compound & space group & system & theory & remark & result \\
\hline
CuAu-ordered Ga2PAs & - & - & GFN1-xTB (tight binding) & without LO-TO splitting & ω_max(Γ) 294 cm-1 \\
Pt2B & Pnnm & at 16 GPa & PBEsol & - & DOS within ~0.2 eV of E_F 0.243 states/eV per atom \\
Ga2Al4Sb3As3 & P3m1 & - & PBEsol & - & calculated energy band gap 0.25 eV \\
rocksaline MgWN2 & - & (0001) biaxial strain, ε = -1% & HSE06 & - & cell volume per atom 9.4 Å³ per atom \\
BaCu2O2 & I41/amd & - & LDA & - & calculated energy band gap 1.34 eV \\
VFeCoGa & F-43m & +0.8% uniaxial deformation along [001] & MS1 & - & magnetic moment per atom 0.25 μ_B/atom \\
NaLiTlPO4 & I-4 & - & WC & - & conduction-band effective mass 0.67 m0 \\
InAlSb2 & R3m & - & HSE06 & - & calculated energy band gap 0.97 eV \\
CrCoPd6 & P4/mmm & - & HSE03 & not the ground state & calculated energy band gap 0.00 eV \\
Gd2MoO6 & I-42m & at 4 GPa & PBEsol & - & lattice constant a 4.053 angstrom; c 15.44 angstrom; ρ 6.633 g/cm³; mean nearest-neighbour (NN) spacing 1.990 angstrom; shortest bond length from Mo to its first coordination sphere 1.762 angstrom; largest Mo–ligand distance in the first coordination shell 1.762 angstrom \\
Al2NbB4 & Immm & - & PET-MAD-S 1.6 (machine-learned potential) & - & formation energy per atom -0.29 eV/atom \\
GdPt3Ge & P4mm & - & OFR2 & - & DOS within ~0.2 eV of E_F 0.437 states/eV per atom; spin polarization P close to the Fermi level -6.20 %; largest single-site spin moment (m_max) 6.655 μ_B \\